Crystal; Theory; Remark; log10 of the rate constant in s⁻¹ at 300 °C in 100 Pa of N2
gas-phase reaction SiI3N(C(CH3)(NCH(CH3)2))(CH(CH3)2) → CH3CH(CH3)NC(CH3)NC(CH3)CH3 + SiHI3; transition-state theory on ωB97M-V//PBE0-D3(BJ) with Lindemann falloff; this method missed its lab check on main-group rates; -6.3